Simulation summary

Q: What does r2SCAN give for ordered Nb2In0.5Al0.5C [P-6m2]?
A: The ρ is 7.34 g cm⁻³, the formation energy ΔEcp relative to the most competing phases is 6 meV atom⁻¹, the E_coh is 6.42 eV/atom and the N(EF) is 0.44 per eV per atom.

Q: What does r2SCAN+rVV10 give for Cu2ZnSnTe3S [Cm]?
A: The ρ is 5.84 g cm⁻³, the formation energy ΔEcp relative to the most competing phases is 62 meV atom⁻¹ and the E_coh is 3.31 eV/atom.

Q: What does r2SCAN give for Sr3Ge2O7 [I4/mmm]?
A: The ρ is 5.93 g cm⁻³, the formation energy ΔEcp relative to the most competing phases is 76 meV atom⁻¹ and the E_coh is 5.33 eV/atom.

Task: estimate the r2SCAN result for Ba2Ce2O5 [Pbam].
Answer: ρ 5.98 g cm⁻³, formation energy ΔEcp relative to the most competing phases 52 meV atom⁻¹ and E_coh 6.15 eV/atom

Q: What does r2SCAN give for MgZn2As2 [P-3m1]?
A: The ρ is 5.33 g cm⁻³, the formation energy ΔEcp relative to the most competing phases is -20 meV atom⁻¹ and the E_coh is 2.51 eV/atom.

Q: What does r2SCANh give for Ag16CdB15Se32 [I-4]?
A: The ρ is 6.04 g cm⁻³ and the formation energy ΔEcp relative to the most competing phases is 65 meV atom⁻¹.

Task: estimate the r2SCAN+rVV10 result for NaTaSe2 [P63/mmc].
Answer: ρ 7.55 g cm⁻³, formation energy ΔEcp relative to the most competing phases -17 meV atom⁻¹ and E_coh 4.83 eV/atom

Q: What does r2SCAN give for Co2MnAl [P4/mmm]?
A: The ρ is 7.12 g cm⁻³, the formation energy ΔEcp relative to the most competing phases is 45 meV atom⁻¹, the E_coh is 4.39 eV/atom and the N(EF) is 0.59 per eV per atom.

Task: estimate the r2SCAN result for RhHf7(P2O7)8 [P1].
Answer: ρ 4.02 g cm⁻³, formation energy ΔEcp relative to the most competing phases 8 meV atom⁻¹ and E_coh 6.04 eV/atom

Task: estimate the r2SCAN+rVV10 result for In2GeSe [I-42d].
Answer: ρ 5.42 g cm⁻³, formation energy ΔEcp relative to the most competing phases 15 meV atom⁻¹ and E_coh 3.33 eV/atom

Task: estimate the r2SCAN result for Li3MnNb4O12 [P1].
Answer: ρ 4.88 g cm⁻³, formation energy ΔEcp relative to the most competing phases 35 meV atom⁻¹, E_coh 6.08 eV/atom and N(EF) 0.21 per eV per atom

Task: estimate the r2SCAN result for ordered CeSe0.5S0.5 [P4/mmm].
Answer: ρ 6.25 g cm⁻³, formation energy ΔEcp relative to the most competing phases 22 meV atom⁻¹, E_coh 5.59 eV/atom and N(EF) 0.91 per eV per atom

Experiment gives CdSe (F-43m) a density of 5.66 g/cm³ (zinc blende). Experiment gives CdSe (P63mc) a cohesive energy of 484 kJ/mol (heats of formation).
Q: What does r2SCAN give for zincblende cadmium selenide [F-43m]?
A: The ρ is 5.51 g cm⁻³, the formation energy ΔEcp relative to the most competing phases is -415 meV atom⁻¹ and the E_coh is 2.56 eV/atom.

Q: What does r2SCAN give for MgIr4B4 [P42/n]?
A: The ρ is 12.44 g cm⁻³, the formation energy ΔEcp relative to the most competing phases is 56 meV atom⁻¹, the E_coh is 6.42 eV/atom and the N(EF) is 0.44 per eV per atom.

Task: estimate the r2SCAN result for Ag2HgSiSe4 [I-42m].
Answer: ρ 6.11 g cm⁻³, formation energy ΔEcp relative to the most competing phases 15 meV atom⁻¹ and E_coh 2.94 eV/atom

Task: estimate the r2SCAN result for Zr4Cu2N [Fd-3m].
Answer: ρ 7.25 g cm⁻³, formation energy ΔEcp relative to the most competing phases -1 meV atom⁻¹, E_coh 5.77 eV/atom and N(EF) 0.68 per eV per atom

Q: What does r2SCAN+rVV10 give for LiCu4Zn8 [I4/mmm]?
A: The ρ is 7.37 g cm⁻³, the formation energy ΔEcp relative to the most competing phases is 21 meV atom⁻¹, the E_coh is 2.55 eV/atom and the N(EF) is 0.22 per eV per atom.

Task: estimate the r2SCAN result for Sr3Al3N5 [P-1].
Answer: ρ 4.26 g cm⁻³, formation energy ΔEcp relative to the most competing phases -3 meV atom⁻¹ and E_coh 4.94 eV/atom

Q: What does r2SCAN give for CaAgF5 [P-1]?
A: The ρ is 3.56 g cm⁻³, the formation energy ΔEcp relative to the most competing phases is 77 meV atom⁻¹ and the E_coh is 3.77 eV/atom.

Q: What does r2SCAN give for Ba2Zn3Si [Fmmm]?
A: The ρ is 4.98 g cm⁻³, the formation energy ΔEcp relative to the most competing phases is 42 meV atom⁻¹, the E_coh is 2.51 eV/atom and the N(EF) is 0.40 per eV per atom.

Q: What does r2SCAN+rVV10 give for Li2HfSe2S [Immm]?
A: The ρ is 5.55 g cm⁻³, the formation energy ΔEcp relative to the most competing phases is 32 meV atom⁻¹ and the E_coh is 4.64 eV/atom.

Task: estimate the r2SCAN+rVV10 result for YPd3Al2 [Imma].
Answer: ρ 7.42 g cm⁻³, formation energy ΔEcp relative to the most competing phases 44 meV atom⁻¹, E_coh 5.10 eV/atom and N(EF) 0.50 per eV per atom

Task: estimate the HSE06 result for CaCu16Cd7Si8S32 [Cm].
Answer: ρ 4.10 g cm⁻³ and formation energy ΔEcp relative to the most competing phases 3 meV atom⁻¹

As measured, LiGaO2 (Pna21) has a density of 4.19 g/cm³ (orthorhombic, class 2mm).
Q: What does r2SCAN+rVV10 give for β-lithium gallium oxide?
A: The ρ is 4.25 g cm⁻³, the formation energy ΔEcp relative to the most competing phases is -75 meV atom⁻¹ and the E_coh is 4.84 eV/atom.

Q: What does r2SCAN give for ScFeCo2 [Fm-3m]?
A: The ρ is 6.84 g cm⁻³, the formation energy ΔEcp relative to the most competing phases is 72 meV atom⁻¹, the E_coh is 4.73 eV/atom and the N(EF) is 0.26 per eV per atom.

Task: estimate the r2SCAN result for Rb2SiAs2 [Ibam].
Answer: ρ 3.56 g cm⁻³, formation energy ΔEcp relative to the most competing phases -96 meV atom⁻¹ and E_coh 2.96 eV/atom

Task: estimate the r2SCAN+rVV10 result for AgZn2InS4 [I-4].
Answer: ρ 4.63 g cm⁻³, formation energy ΔEcp relative to the most competing phases 11 meV atom⁻¹ and E_coh 3.44 eV/atom

Q: What does r2SCAN give for Cu15Au4Ga [P4/mmm]?
A: The ρ is 11.72 g cm⁻³, the formation energy ΔEcp relative to the most competing phases is 5 meV atom⁻¹, the E_coh is 3.79 eV/atom and the N(EF) is 0.29 per eV per atom.

Q: What does r2SCAN give for AgZn2GaSe4 [I-42m]?
A: The ρ is 5.45 g cm⁻³, the formation energy ΔEcp relative to the most competing phases is 9 meV atom⁻¹ and the E_coh is 3.03 eV/atom.

Task: estimate the r2SCAN+rVV10 result for In3AsSe3 [Cm].
Answer: ρ 5.33 g cm⁻³, formation energy ΔEcp relative to the most competing phases 17 meV atom⁻¹ and E_coh 3.28 eV/atom

Q: What does r2SCAN+rVV10 give for K2LiAlP2 [Ibam]?
A: The ρ is 2.13 g cm⁻³, the formation energy ΔEcp relative to the most competing phases is -81 meV atom⁻¹ and the E_coh is 3.18 eV/atom.

Task: estimate the r2SCAN result for ZrRh3Ge2 [Pmc21].
Answer: ρ 9.68 g cm⁻³, formation energy ΔEcp relative to the most competing phases 71 meV atom⁻¹, E_coh 5.70 eV/atom and N(EF) 0.46 per eV per atom